DFT results

According to r2SCAN+rVV10//rev-vdW-DF2, CCF3 adsorbed on Ir(100) (remark: the same calculation in rev-vdW-DF2 missed its lab check) has a formation energy referenced to gas-phase CH4, HF and H2 of 2.59 eV.